Simulation summary

LaTi2InC (P4/mmm) was studied in hybrid DFT (HSE06), where its magnetic moment per atom equals 0.45 Bohr magnetons per atom. Gd3ScO (Pm-3m) ((001) biaxial strain, ε = +2.4%) was studied in DFT (r2SCAN) (remark: not the ground state), where its magnetic moment per atom equals 4.95 Bohr magnetons per atom. Fe2CoB2 (P2/m) was studied in PBEsol+SOC, where its magnetic moment per atom equals 0.97 Bohr magnetons per atom. Mg2NiN2 (Fmmm) was studied in r2SCAN+rVV10, where its magnetic moment per atom equals 0.00 Bohr magnetons per atom. Within MS0, FrOsF6 (R-3m) is found to have a magnetic moment per atom of 0.38 Bohr magnetons per atom. YFe2GeSi (I4mm) (-0.75% biaxial strain in the (001) plane) was studied in DFT-PBEsol, where its magnetic moment per atom equals 0.16 Bohr magnetons per atom. Fe2GaB2 (P2/m) was studied in hybrid DFT (HSE06), where its magnetic moment per atom equals 0.69 Bohr magnetons per atom. Within hybrid DFT (HSE06), eta-Mn3N2 (I4/mmm) (-1.5% biaxial strain in the (001) plane) is found to have a magnetic moment per atom of 0.00 Bohr magnetons per atom. Within hybrid DFT (HSE06), GdScO2 (R-3m) (pressure: 4 GPa) is found to have a magnetic moment per atom of 1.75 Bohr magnetons per atom. Within DFT (LDA), FePbF6 (R-3) is found to have a magnetic moment per atom of 0.50 Bohr magnetons per atom. Within DFT (r2SCAN), Ni2Ag3 (R-3m) is found to have a magnetic moment per atom of 0.18 Bohr magnetons per atom. B2 NiMn (Pm-3m) was studied in LDA (VWN), where its magnetic moment per atom equals 2.16 Bohr magnetons per atom. FeCo3Ga4 (P4/mmm) was studied in DFT (LDA) (remark: doubtful), where its magnetic moment per atom equals 0.18 Bohr magnetons per atom. karelianite (vanadium(III) oxide) was studied in optB88-vdW+U, where its magnetic moment per atom equals 0.80 Bohr magnetons per atom. Within rVV10, TiSTe (P-6m2) (pressure: 6 GPa) is found to have a magnetic moment per atom of 0.05 Bohr magnetons per atom. Co4Ni (Immm) (under biaxial strain of +2.4% in the (100) plane, other dimensions fixed) was studied in DFT (r2SCAN), where its magnetic moment per atom equals 1.65 Bohr magnetons per atom. Within LDA (VWN), MoIr2CuAl4 (P4mm) is found to have a magnetic moment per atom of 0.00 Bohr magnetons per atom. Within DFT (LDA), MnCoPtNi (Pmmm) ((001) biaxial strain, ε = -0.75%) is found to have a magnetic moment per atom of 1.27 Bohr magnetons per atom. Ni2SiO4 (Fd-3m) (-0.8% biaxial strain in the (110) plane) was studied in DFT-PBEsol, where its magnetic moment per atom equals 0.57 Bohr magnetons per atom. Within optB86b-vdW, BaMn2Sn2 (I4/mmm) is found to have a magnetic moment per atom of 0.00 Bohr magnetons per atom. Within hybrid DFT (HSE06), rhombohedral BiFeO3 (R3c) (-3% biaxial strain in the (0001) plane, other dimensions held) is found to have a magnetic moment per atom of 0.00 Bohr magnetons per atom. When BiFeO3 (perovskite) is measured, the saturation moment per atom is 0.01 μB (in a saturating field, 5 K, weak ferromagnetism of canted antiferromagnet, epitaxial film, SQUID magnetometry). Within optB88-vdW, TaRhNiMn (I-4m2) is found to have a magnetic moment per atom of 0.00 Bohr magnetons per atom. La2YMoO6 (P1) was studied in hybrid DFT (HSE06) (remark: not the ground state), where its magnetic moment per atom equals 0.30 Bohr magnetons per atom. Within MS1, nickel trifluoride (Pm-3m) (using the TiF3 cell parameters) (remark: doubtful) is found to have a magnetic moment per atom of 0.25 Bohr magnetons per atom.